Calculated properties

| formula | space group | method | magnetic moment [μB/atom] |
|---|---|---|---|
| SrP3 | C2/m | r²SCAN+rVV10 | 0.0 |